First-principles data

r2SCAN gives the C interstitial near the SiO2/4H-SiC(1-100) interface (4H-SiC side of interface 2, 6.2 Å deep, C_1Si_2 in the +2 state, Si_4 in the -2 state) (remark: one site in one model; the defect moves or rebonds away from this site; its depth differs with its charge; the same calculation in HSE06 missed its lab check) an effective correlation energy U_eff at charge state -1 of 0.52 eV. r2SCAN gives nitrogen substituting for oxygen near the interface of amorphous HfO2 on amorphous In3GaZn2O8 (6.4 Å from interface 1 in a-In3GaZn2O8, coordinated by 1 Ga, 2 In and 1 Zn) (remark: one site in one model; includes a wider rearrangement of the stack; the same calculation in HSE06 missed its lab check) an effective correlation energy U_eff at charge state +2 of 1.10 eV, an effective correlation energy U_eff at charge state +1 of -1.09 eV and an effective correlation energy U_eff at charge state 0 of 0.57 eV. HSE06 gives a Ge vacancy near the interface of SiO2 on Si0.5Ge0.5(001) strained to Si (3.3 Å into the Si0.5Ge0.5 from interface 2, at a site bonded to 2 Ge + 2 Si) (remark: one site in one model; a nearby site is lower; a lower state of another sort isn't counted; includes a wider rearrangement of the stack; its rebonding leaves an atom further out short of a bond; not converged with the cell's size; this method missed its lab check) an effective correlation energy U_eff at charge state -1 of 1.12 eV. HSE06 gives a regular O atom (as a self-trapping site) near the interface of amorphous Al2O3 on amorphous InGa3Zn2O8 (1.9 Å into the amorphous Al2O3 from interface 2, at a site bonded to 2 Al) (remark: one site in one model; this method missed its lab check) an effective correlation energy U_eff at charge state +1 of 0.10 eV. TASK predicts that a Ga vacancy near the Al2O3/Ga-terminated GaAs(001) interface (0.1 Å into the GaAs from interface 1, the upper cation-terminated (001) face of GaAs against Al2O3, site bonded to 2 As + 3 O) (remark: one site in one model; includes a wider rearrangement of the stack; not converged with the cell's size; the same calculation in HSE06 missed its lab check) has an effective correlation energy U_eff at charge state -1 of 0.64 eV and an effective correlation energy U_eff at charge state -2 of -0.23 eV. HSE06 predicts that interstitial O near the interface of amorphous HfO2 on amorphous Al2O3 (0.9 Å into the amorphous Al2O3 from interface 2, bonded to 2 O at charge +2, bonded to 2 Al + 2 Hf at charge -2) (remark: one site in one model; includes a wider rearrangement of the stack; the defect moves or rebonds away from this site; not converged with the cell's size; its depth differs with its charge; this method missed its lab check) has an effective correlation energy U_eff at charge state 0 of 1.46 eV. r2SCAN gives an O vacancy near the interface of ZrO2/SiO2 on the Si(001) substrate (d = 0.8 Å into a-SiO2 from the second SiO2–ZrO2 interface (#3), site coordinated by 1 Si and 2 Zr) (remark: one site in one model; a nearby site is lower; a lower state of another sort isn't counted; the same calculation in HSE06 missed its lab check) an effective correlation energy U_eff at charge state 0 of 1.02 eV. TASK predicts that the C interstitial near the Al2O3/4H-SiC(0001) interface (3.6 Å into the 4H-SiC from interface 2, the C face, (000-1), of 4H-SiC against Al2O3, bonded to 1 C + 3 Si at charge +2, bonded to 1 C + 3 Si at charge -2) (remark: one site in one model; includes a wider rearrangement of the stack; not converged with the cell's size; the same calculation in HSE06 missed its lab check) has an effective correlation energy U_eff at charge state +1 of -0.34 eV, an effective correlation energy U_eff at charge state 0 of 1.08 eV and an effective correlation energy U_eff at charge state -1 of 0.20 eV. HSE06 predicts that a Ge vacancy near the relaxed Si0.25Ge0.75(001)/SiO2 interface (z = 4.7 Å into Si0.25Ge0.75, with z = 0 at interface 2, site surrounded by 3 Ge and 1 Si nearest neighbours) (remark: one site in one model; a nearby site is lower; a lower state of another sort isn't counted; includes a wider rearrangement of the stack; the carrier is trapped on other atoms nearby; not converged with the cell's size; this method missed its lab check) has an effective correlation energy U_eff at charge state 0 of 0.54 eV. HSE06 predicts that interstitial O in amorphous In-Ga oxide (In:Ga = 1:5) (at a site where it rests at charge 0 as a peroxide ion, with O bonded to Ga at 1.97 Å, Ga at 2.01 Å, and O bonded to Ga at 1.95 Å, In at 2.23 Å) (remark: a learned potential made the glass; not checked against measurements, and a related check on crystals missed; a single hole may be bound too weakly; one site in one model) has a correlation energy U including structural relaxation of -1.21 eV. HSE06 gives a near-interface Si vacancy at pseudomorphic Ge on Si(001) (3.4 Å on the Si side of interface 1, site bonded to 4 Si atoms) (remark: one site in one model; a nearby site is lower; a lower state of another sort isn't counted; the defect moves or rebonds away from this site; this method missed its lab check) an effective correlation energy U_eff at charge state -1 of 0.12 eV. r2SCAN predicts that nitrogen vacancy near the Si2N2O/Si(001) interface (3-coordinated site (all Si) in amorphous Si2N2O, 2.4 Å away from interface 1) (remark: one site in one model; the defect moves or rebonds away from this site; the same calculation in HSE06 missed its lab check) has an effective correlation energy U_eff at charge state 0 of -0.74 eV. TASK gives V_As near the HfO2/GaAs(110) interface (depth 7.1 Å into GaAs from interface 1 (top GaAs(110)/HfO2 interface), bonded to 4 Ga) (remark: one site in one model; the defect moves or rebonds away from this site; the same calculation in HSE06 missed its lab check) an effective correlation energy U_eff at charge state -1 of 0.57 eV and an effective correlation energy U_eff at charge state -2 of -0.55 eV. HSE06 predicts that an As vacancy near the interface of pseudomorphic Al0.25Ga0.75As on GaAs(001) (z = 5.0 Å into Al0.25Ga0.75As, with z = 0 at interface 1, site surrounded by 1 Al and 3 Ga nearest neighbours) (remark: one site in one model; includes a wider rearrangement of the stack; this method missed its lab check) has an effective correlation energy U_eff at charge state +1 of 1.04 eV and an effective correlation energy U_eff at charge state 0 of -0.09 eV. TASK predicts that interstitial O in the SiO2/Si(110) interface region (d = 1.2 Å into Si from interface 2, 2-fold Si coordination for q = 0, 2-fold for q = -2) (remark: one site in one model; its rebonding leaves an atom further out short of a bond; a charge may be bound only by the small cell; the same calculation in HSE06 missed its lab check) has an effective correlation energy U_eff at charge state -1 of -2.90 eV. TASK predicts that Ga_i point defect near the interface of a-Al2O3 on a-InGaZn4O7 (1.0 Å inward from interface 1 in amorphous InGaZn4O7, bonded to 5 O at q = +3 and to 3 O + 1 Zn at q = +1) (remark: one site in one model; includes a wider rearrangement of the stack; the defect moves or rebonds away from this site; the same calculation in HSE06 missed its lab check) has an effective correlation energy U_eff at charge state +2 of -1.72 eV. TASK predicts that oxygen vacancy (V_O) close to the interface between amorphous ZrO2 and amorphous Al2O3 (3-coordinated site (all Al) in amorphous Al2O3, 4.1 Å away from interface 1) (remark: one site in one model; a nearby site is lower; a lower state of another sort isn't counted; includes a wider rearrangement of the stack; not converged with the cell's size; a lower structure may be missing; the same calculation in HSE06 missed its lab check) has an effective correlation energy U_eff at charge state +1 of 0.16 eV. r2SCAN gives W on Si's site near the interface of pseudomorphic Si0.75Ge0.25 on Si(001) (d = 2.1 Å from interface 1 into Si0.75Ge0.25, NN: 4 Si) (remark: one site in one model) an effective correlation energy U_eff at charge state -1 of 0.71 eV. r2SCAN predicts that O interstitial in 3:2:1 (In:Ga:Zn) amorphous In-Ga-Zn oxide (site where it relaxes to a peroxide ion at charge 0, O bonded to In (2.11, 2.34, 2.56 Å) and its partner O bonded to In (2.17, 2.26, 2.31 Å)) (remark: a learned potential made the glass; not checked against measurements, and a related check on crystals missed; a single hole may be bound too weakly; one site in one model; a lower form exists; includes a lasting rearrangement of the glass) has a correlation energy U including structural relaxation of 0.06 eV. HISS gives N on O's site near the interface of amorphous HfO2 on amorphous SiO2 (0.7 Å into the amorphous HfO2 from interface 1, at a site bonded to 1 Hf + 1 Si) (remark: one site in one model; the same calculation in HSE06 missed its lab check) an effective correlation energy U_eff at charge state 0 of 0.17 eV. HISS predicts that an O vacancy near the interface of HfSiO4 on Si(001) (2.9 Å into the amorphous HfSiO4 from interface 2, the lower (001) face of Si against HfSiO4, at a site bonded to 3 Hf) (remark: one site in one model; includes a wider rearrangement of the stack; the carrier is trapped on other atoms nearby; not converged with the cell's size; a lower structure may be missing; the same calculation in HSE06 missed its lab check) has an effective correlation energy U_eff at charge state +1 of -1.28 eV. r2SCAN predicts that the O interstitial near the interfaces of a Hf0.5Zr0.5O2/SiO2/Si(001) gate stack (SiO2 on the top face of Si(001), in the amorphous SiO2 0.9 Å from interface 1, 2-fold Si-coordinated at charge +1, 2-fold at charge -2) (remark: one site in one model; its rebonding leaves an atom further out short of a bond; the defect moves or rebonds away from this site; not converged with the cell's size; its depth differs with its charge; the same calculation in HSE06 missed its lab check) has an effective correlation energy U_eff at charge state -1 of -2.08 eV. HISS gives Ga on Si's site near the interface of SiO2 on the polar faces of Al0.25Ga0.75N (6.0 Å into the amorphous SiO2 from interface 1, the metal face, (0001), of Al0.25Ga0.75N against SiO2, at a site bonded to 4 O) (remark: one site in one model; includes a wider rearrangement of the stack; involves a charge at which the stack's own anions bond to each other; the same calculation in HSE06 missed its lab check) an effective correlation energy U_eff at charge state 0 of 0.28 eV. r2SCAN gives oxygen vacancy near the Al2O3/Ge(001) interface (0.4 Å inside amorphous Al2O3 from interface 1 between Al2O3 and the upper (001) surface of Ge, site with 1 Al + 2 Ge coordination) (remark: one site in one model; includes a wider rearrangement of the stack; the carrier is trapped on other atoms nearby; its rebonding leaves an atom further out short of a bond; not converged with the cell's size; the same calculation in HSE06 missed its lab check) an effective correlation energy U_eff at charge state -1 of -0.31 eV.